Calculated properties

formula  symmetry  case  theory  remark  result
iPrOH adsorbed on amorphous SiO2 with 4.1 F per nm²  -  molecularly adsorbed at 0.69 per nm²  r2SCAN+rVV10  one small patch, and a learned potential made the glass; the surface is metastable, as it has a lower form  smallest interatomic distance between non-bonded adsorbate H and surface F atoms 2.12 Å
a shorted capacitor of polar (Pca21) ZrO2 (001) between Si-ended NiSi2(001) electrodes  -  8 cation planes thick, fluorite-type NiSi2 strained to fit the film, abrupt single-domain model, polarization counted from cubic fluorite, at the interface that the polarization points away from  r2SCAN+rVV10  not checked against measurements; the electrode is strained by up to 5.8%; an electrode reconstructed  number of contacts per unit area between film O and electrode Si atoms 7.5 per nm²; shortest distance from a film oxygen atom to an electrode silicon atom 1.67 Å; mean contact distance between the film's oxygen and the electrode's silicon atoms 1.67 Å; number of contacts per unit area between film Zr and electrode Si atoms 15.0 per nm²; shortest distance from a film zirconium atom to an electrode silicon atom 3.03 Å; mean contact distance between the film's zirconium and the electrode's silicon atoms 3.15 Å
gallium zinc oxide (amorphous, 2 Ga per 1 Zn)  -  O atom (bonded to 2 Ga and 1 Zn; 3.24 Å from the defect) at interstitial H (charge -1; as H on metal; nearest metals Ga at 1.6 Å, Zn at 1.8 Å, Ga at 2.9 Å, Ga at 3.2 Å and Zn at 3.2 Å)  DFT-r2SCAN  such values missed their lab check; a learned potential made the glass; usually not the lowest form at this charge; includes a lasting rearrangement of the glass  C_Q(¹⁷O) 5.01 MHz; asymmetry η_Q of the quadrupole coupling tensor 0.44
single copper adatom on Mo(110) whose surface layer is a quarter Ni  -  -  r2SCAN+rVV10  not checked against measurements; the program warned about an electronic state; the added element's arrangement is assumed  minimum activation energy for surface diffusion by hopping 0.564 eV
hexagonal La2O3  P-3m1  interstitial Ar (Ar_{i}) diffusion, path: the lowest for long-range travel within one plane, charge 0  DFT-HSE06  not checked against measurements  migration barrier 0.64 eV
polar Pca2₁ ZrO2 containing Sr on 3.12% of cation sites together with compensating O-site vacancies on 1.56% of O sites  -  uniform switching through the tetragonal structure, (001) film, ε_biax = +2%, one quasirandom Zr31SrO63 cell  r2SCAN+rVV10  the tetragonal structure is no minimum here, so the path may pass by others  volume per cation at the transition state 35.19 Å³; calculated bandgap energy (at the transition state) 4.1 eV
rhombohedral BaTiO3  R3m  C atom occupying an O lattice site (C_{O}), under the most favourable growth conditions for the dopant, Δμ_C = 0 eV and Δμ_O = -4.56 eV relative to the elemental phases  r2SCAN with HSE06 band edges  not checked against measurements  formation energy at the VBM for charge state -2 8.47 eV
O at an interstitial site in amorphous In-Ga-Zn oxide (In:Ga:Zn = 3:1:2 at. ratio)  -  site with a peroxide local minimum at q = 0, O–cation distances 2.15 Å (In) and 2.17 Å (In) at one end, 2.00 Å (Zn) and 2.26 Å (In) at the other  DD-PBE0  a learned potential made the glass; not checked against measurements, and a related check on crystals missed; a single hole may be bound too weakly; one site in one model  defect correlation energy U_eff -0.54 eV
amorphous HfO2 with 6.7 OH per nm²  -  band of the O-H stretch of hydrogen-bonded OH bonded to two Hf (the higher in wavenumber of 2 such; one mode per cell), 1.2 nm² cell  DFT-PBEsol  not checked against measurements; one small patch, and a learned potential made the glass; rough, from few k-points  in-plane IR intensity per cell (x + y) 1100 km/mol
amorphous In-Ga-Zn-O (In:Ga:Zn = 1:3:6)  -  O atom (bonded to 4 Zn at 1.91 to 1.99 Å), quenched sample no. 1, free of defects  LAK on r2SCAN geometries  such values missed their lab check; a learned potential made the glass  C_Q(¹⁷O) 2.72 MHz
initially bare NiSi(010) surface (Pnma, shortest axis b) at an adsorbed F coverage of 7.1 nm⁻²  -  reaction 1/2 F2(g) → F(surface), in-plane supercell area: 1.13 nm2  rev-vdW-DF2//r2SCAN+rVV10  not checked against measurements; a rebuilt layer, which a real surface needn't reach; the starting surface has a lower form  avg. reaction energy, zero to current coverage -4.17 eV; mean energy change of the reaction on going from 3.5 nm⁻² to this coverage -3.98 eV
BaAu5  P6/mmm  r2SCAN structure  DFT-HSE06  -  ρ₀λ product along a (constant mean free path approximation) 17.6 ×10⁻¹⁶ Ω m²; product of bulk resistivity and electron mean free path for current along c, with constant mean free path 9.12 ×10⁻¹⁶ Ω m²; resistivity × mean free path (constant MFP, based on direction-averaged conductivity) 13.4 ×10⁻¹⁶ Ω m²
gas-phase dissociative ionization e⁻ + Zn(OSiMe3) → Zn + OSiMe3⁺ (rearranged) + 2 e⁻  -  -  ωB97M-V//ωB97X-D3(BJ)  not checked against measurements  0 K thermochemical limit for the reaction 7.89 eV
tetragonal LaPd2Ga2  P4/nmm  DFT-r2SCAN optimised crystal structure  PBEsol + Boltzmann transport with a constant mean free path  the same calculation in r2SCAN missed its lab check; a lower, magnetic state may exist; the mean Hall coefficient's sign depends on the scattering that is assumed; so anisotropic that a polycrystal's value can lie far from the mean  ordinary Hall coefficient for B ∥ a and ω_cτ ≪ 1 at 295 K (R_H < 0 for electrons) -2.21 ×10⁻¹⁰ m³/C; initial slope dρ_H/dB of the ordinary Hall resistivity at 295 K for B ∥ c (negative if electron-like) 0.646 ×10⁻¹⁰ m³/C; direction-averaged initial slope dρ_H/dB of the ordinary Hall resistivity at 295 K (negative if electron-like) -1.25 ×10⁻¹⁰ m³/C
amorphous In-Ga-Zn-O (In:Ga:Zn = 2:1:3)  -  Zn atom (bonded to 4 O at 1.88 to 2.09 Å), quenched sample no. 2, free of defects  HSE06 on r2SCAN geometries  such values missed their lab check; a learned potential made the glass  ⁶⁷Zn C_Q -25.7 MHz
a Si dangling bond (backed by three Si) near the interface of Al2O3 on Si(001)  -  0.9 Å into the Si from interface 1, the upper (001) face of Si against Al2O3, total charge 0, reaction: Si• + NH3 → Si-NH2 + H  LC-ωPBE  one path at one site in one model; the bonds that change differ from those named; the released atom ends up bonded, not free; not checked against measurements  relative energy of the initial state (zero: separated neutral dangling bond and NH3 gas molecule) 0.12 eV; E_TS − E(DB⁰) − E(NH3, gas) 1.96 eV